formula; symmetry; system; method; result
CsAs3O8; C2/c; at 600 K; r2SCAN; "frequency below which heat is carried (50%) 91 cm-1; frequency below which heat is carried (90%) 390 cm-1"
Mn5Co; Cmmm; -; r2SCAN; "percent change of axes for 1 percent of volume (a) 0.32; percent change of axes for 1 percent of volume (b) 0.37; percent change of axes for 1 percent of volume (c) 0.32"